Computed values

Crystal; Space group; Case; Functional; θ_D from elastic constants [K]
TiPdGe; F-43m; -; SevenNet-0 (machine-learned potential); 173.7
TlHF2; No. 166; -; LDA; 71.96
Pd2ZrMg; No. 194; -; PET-MAD-S 1.6 (machine-learned potential); 283.1
V2NbSi; No. 40; -; r2SCAN; 455.9
Pd3Al5; Pmmm; -; PBEsol; 367.1
TiTe3Se; No. 40; -; PBEsol; 206.7
Cs6O2ClBr; No. 65; lattice fixed to that of Rb6O2ClBr; PBEsol; 122.7
Sc5PTe4; No. 71; -; PBEsol; 299.4